r2SCAN gives CsZnPH4Br4 [No. 62] a calculated band-gap energy of 4.48 eV.

HSEsol gives Cs7Pt4AuBr8Cl16 [No. 35] a calculated band-gap energy of 1.89 eV.

HSE06 gives CuAlF6 [No. 14] a calculated band-gap energy of 3.94 eV.

an optimally tuned hybrid with spin-orbit coupling gives CaY2HfSe6 [No. 43] a calculated band-gap energy of 2.25 eV.

r²SCANh predicts that Mg10Mn3O16 [No. 12] has a calculated band-gap energy of 3.78 eV.

QSGW predicts that Cs2InBr5 [P4/mmm] has a calculated band-gap energy of 5.14 eV.

HSE06 gives PmBO3 [No. 62] (remark: 4f levels left out) a calculated band-gap energy of 6.44 eV.

r²SCAN0 predicts that Ba16AuZr3O24 [P-1] has a calculated band-gap energy of 3.27 eV.

DD-RSH-CAM gives ScAl3C3 [P63/mmc] a calculated band-gap energy of 0.76 eV.

r²SCAN+rVV10 gives La4GaTe3 [No. 221] a calculated band-gap energy of 0.00 eV.

r2SCAN predicts that UNbB2 [No. 63] (no spin) has a calculated band-gap energy of 0.00 eV.

r2SCAN predicts that ordered MgSe0.75S0.25 [No. 221] has a calculated band-gap energy of 2.57 eV.

HSE06 predicts that orthorhombic ZnSnN2 [No. 33] has a calculated band-gap energy of 1.33 eV.

HSE06 gives CuAl3P2Se2 [P-4m2] a calculated band-gap energy of 1.89 eV.

DD-r²SCANH with spin-orbit coupling gives CuBe2P2N5 [No. 20] a calculated band-gap energy of 3.80 eV.

r2SCAN gives Zr3TaN4 [No. 166] a calculated band-gap energy of 0.00 eV.